Calculated properties

With HSE06 + SOC, we obtain for GeIrTe (P21/c) a Seebeck coefficient S of the undoped material at 600 K of 372 μV K⁻¹ and a Seebeck coefficient S of the undoped material at 900 K of 251 μV K⁻¹. With r2SCAN + SOC, we obtain for GeS (P21/m) (remark: The undoped crystal's own electrons and holes change the coefficient by 10 μV/K or more up to 10¹⁹ per cm³ at 600 K and up to 10¹⁹ at 900 K, and the second set's often at heavier doping and lower temperature too. Those values hang on the gap, and on giving electrons and holes the same relaxation time. r2SCAN usually makes a gap too narrow. HSE06 gives these bands a gap of 0.47 eV) a Seebeck coefficient α without doping (third most conductive axis, T = 300 K) of 181 μV K⁻¹, a Seebeck coefficient α without doping (third most conductive axis, T = 600 K) of 114 μV K⁻¹ and a Seebeck coefficient α without doping (third most conductive axis, T = 900 K) of 81 μV K⁻¹.